DFT results

According to ωB97M-V/SMD//B3LYP-D4 with 12 explicit outer waters, the aqueous equilibrium [Pb(H2O)6]²⁺ + CH2N5⁻ ⇌ [Pb(CH2N5)(H2O)4]⁺ + 2 H2O (ligand, in any protonation state: 5-aminotetrazolate) (remark: this method missed its lab check; the method's mean absolute error on like measurements is 1.8 log units) has a log stability constant (log₁₀ K) at 25 °C of 2.2 and a standard reaction free energy ΔG° at 25 °C of -12.4 kJ/mol.
At the DLPNO-CCSD(T)/CBS//B3LYP-D4 plus ωB97M-V/SMD solvation with no outer waters level, the aqueous-phase ligand exchange [Zn(H₂O)₆]²⁺ + C₃H₅O₃⁻ → [Zn(C₃H₅O₃)(H₂O)₅]⁺ + H₂O (ligand, in any protonation state: L-lactate) (remark: the same calculation in ωB97M-V/SMD missed its lab check; the method's mean absolute error on like measurements is 9.5 log units) shows a log stability constant (log₁₀ K) at 25 °C of 5.4.
At the r²SCAN-D4/SMD//B3LYP-D4 with 12 explicit outer waters level, the formation of [Cu(C₃H₄N₂)(H₂O)₂]⁺ from [Cu(H₂O)₄]⁺ and C₃H₄N₂ in water with loss of 2 H₂O (ligand, in any protonation state: imidazole) (remark: the same calculation in ωB97M-V/SMD missed its lab check; the method's mean absolute error on like measurements is 1.9 log units; a structure keeps a stray imaginary mode) shows a log stability constant (log₁₀ K) at 25 °C of 6.6.
At the ωB97M-V/C-PCM//B3LYP-D4 with no outer waters level, [Ru(H₂O)₆]3+ + C₆H₅O₃- = [Ru(C₆H₅O₃)(H₂O)₄]2+ + 2 H₂O (aqueous) (ligand, in any protonation state: maltolate) (remark: the same calculation in ωB97M-V/SMD missed its lab check) shows a log stability constant (log₁₀ K) at 25 °C of 43.2.
According to LC-ωPBE-D3(BJ)/SMD//B3LYP-D4 with no outer waters, the aqueous binding of HPO₄²⁻ to [Pb(H₂O)₆]²⁺ yielding [Pb(HPO₄)(H₂O)₃] + 3 H₂O (ligand, in any protonation state: phosphate) (remark: the same calculation in ωB97M-V/SMD missed its lab check; the method's mean absolute error on like measurements is 8.8 log units) has a log stability constant (log₁₀ K) at 25 °C of 16.5.
At the PBE0-D3(BJ)/SMD//B3LYP-D4 with no outer waters level, the reaction [Sr(H₂O)₉]²⁺ + Cl⁻ ⇌ [SrCl(H₂O)₇]⁺ + 2 H₂O in aqueous solution (remark: the same calculation in ωB97M-V/SMD missed its lab check; the method's mean absolute error on like measurements is 8.8 log units) shows a log stability constant (log₁₀ K) at 25 °C of 5.4.
At the r²SCAN-D4/SMD//B3LYP-D4 with 12 explicit outer waters level, [Ga(H₂O)₆]^3+ + C₄H₄O₄^2- = [Ga(C₄H₄O₄)(H₂O)₅]^+ + H₂O (aqueous) (ligand, in any protonation state: succinate) (remark: the same calculation in ωB97M-V/SMD missed its lab check; the method's mean absolute error on like measurements is 1.9 log units) shows a log stability constant (log₁₀ K) at 25 °C of 7.9.
At the PBE0-D3(BJ)/SMD//B3LYP-D4 with 12 explicit outer waters level, the formation of [ZrF₂(H₂O)₆]²⁺ from [ZrF(H₂O)₇]³⁺ and F⁻ in aqueous solution with release of H₂O (remark: the same calculation in ωB97M-V/SMD missed its lab check; the method's mean absolute error on like measurements is 2.2 log units) shows a log stability constant (log₁₀ K) at 25 °C of 8.8.
At the ωB97M-V/SMD//B3LYP-D4 with no outer waters level, the aqueous equilibrium [Fe(CN)4(H2O)2]²⁻ + CN⁻ ⇌ [Fe(CN)5(H2O)]³⁻ + H2O (ligand, in any protonation state: cyanide) (remark: this method missed its lab check; the method's mean absolute error on like measurements is 8.1 log units; a species may have a lower form) shows a log stability constant (log₁₀ K) at 25 °C of 9.3 and a standard reaction free energy ΔG° at 25 °C of -53.1 kJ/mol.
According to PBE0-D3(BJ)/SMD//B3LYP-D4 with 12 explicit outer waters, the binding of the NO₂⁻ anion to [Zn(H₂O)₆]²⁺ yielding [Zn(NO₂)(H₂O)₄]⁺ + 2 H₂O in water (ligand, in any protonation state: nitrite) (remark: the same calculation in ωB97M-V/SMD missed its lab check; the method's mean absolute error on like measurements is 2.2 log units) has a log stability constant (log₁₀ K) at 25 °C of 4.7.
According to PBE0-D3(BJ)/SMD//B3LYP-D4 with 12 explicit outer waters, the substitution of NH₂OH for H₂O in aqueous [Zn(NH₂OH)(H₂O)₅]²⁺ to form [Zn(NH₂OH)₂(H₂O)₄]²⁺ (ligand, in any protonation state: hydroxylamine) (remark: the same calculation in ωB97M-V/SMD missed its lab check; the method's mean absolute error on like measurements is 2.2 log units) has a log stability constant (log₁₀ K) at 25 °C of 4.4.
According to r²SCAN-D4/SMD//B3LYP-D4 with 12 explicit outer waters, the solution-phase equilibrium C₂H₈N₂ + [Mn(H₂O)₆]²⁺ ⇌ [Mn(C₂H₈N₂)(H₂O)₄]²⁺ + 2 H₂O (solvent: water) (ligand, in any protonation state: ethylenediamine) (remark: the same calculation in ωB97M-V/SMD missed its lab check; the method's mean absolute error on like measurements is 1.9 log units; a structure keeps a stray imaginary mode) has a log stability constant (log₁₀ K) at 25 °C of 6.1.
According to ωB97M-V/SMD//B3LYP-D4 with 12 explicit outer waters, the aqueous equilibrium [Y(H2O)8]³⁺ + C6H5O7³⁻ ⇌ [Y(C6H5O7)(H2O)5] + 3 H2O (ligand, in any protonation state: citrate) (remark: this method missed its lab check; the method's mean absolute error on like measurements is 1.8 log units) has a log stability constant (log₁₀ K) at 25 °C of 12.5 and a standard reaction free energy ΔG° at 25 °C of -71.2 kJ/mol.
According to ωB97M-V/C-PCM//B3LYP-D4 with no outer waters, the aqueous equilibrium [PtCl3(H2O)]⁻ + Cl⁻ ⇌ [PtCl4]²⁻ + H2O (remark: the same calculation in ωB97M-V/SMD missed its lab check) has a log stability constant (log₁₀ K) at 25 °C of 5.4.
According to ωB97M-V/SMD//B3LYP-D4 with no outer waters, the coordination of the C₆H₅O₇³⁻ ligand to [Mg(H₂O)₆]²⁺ that forms [Mg(C₆H₅O₇)(H₂O)₃]⁻ and liberates 3 H₂O under aqueous conditions (ligand, in any protonation state: citrate) (remark: this method missed its lab check; the method's mean absolute error on like measurements is 8.1 log units) has a log stability constant (log₁₀ K) at 25 °C of 17.5 and a standard reaction free energy ΔG° at 25 °C of -100.1 kJ/mol.
According to PBE0-D3(BJ)/SMD//B3LYP-D4 with no outer waters, the substitution of NH₃ for H₂O in aqueous [Fe(NH₃)₂(H₂O)₄]²⁺ to form [Fe(NH₃)₃(H₂O)₃]²⁺ (remark: the same calculation in ωB97M-V/SMD missed its lab check; the method's mean absolute error on like measurements is 8.8 log units) has a log stability constant (log₁₀ K) at 25 °C of 4.4.